Formula; Symmetry; Method; Result
C14 Zn₂Ti(213̄0) surface; -; PBEsol; work function φ 4.21 eV
MnCo₂Ge; Fm3̄m, cubic; r2SCAN; "density ρ 8.87 g/cm³; signed distance to the hull of all other phases (positive above) -44 meV atom⁻¹; E_coh 4.41 eV per atom; total density of states (TDOS) at EF 0.31 per eV per atom"
Fe8Co2Ga; C2/m; PBEsol+DMFT at 600 K with a fixed double counting, paramagnetic; "Eg (DMFT, paramagnetic) 0.0 eV; largest DMFT instantaneous on-site magnetic moment (z component) 2.55 Bohr magnetons; largest persistent on-site moment along one axis in the paramagnetic DMFT solution 2.20 Bohr magnetons"
SnGaCuSe₄; I4̄, tetragonal; r2SCAN; "shear modulus 23 GPa; Young's modulus 58 GPa"